Q: What does PBE give for ordered Mg0.5Cd0.5Se (P3m1) (P3m1 ordering, 25% unlike pairs)?
A: The theoretical band-gap energy is 1.1 eV.